Calculated properties

trigonal Zr2Ni4ZnAl [P-3m1], (11-20) surface plane, 10.1-Å-thick slab; r2SCAN meta-GGA; surface formation energy: 2.07 J m-2
rhombohedral CaTaN2 [R-3m], (10-10) surface plane, 9.1-Å-thick slab; DFT-LDA (remark: doubtful: it includes the strain energy of another functional's geometry); surface formation energy: 2.76 J m-2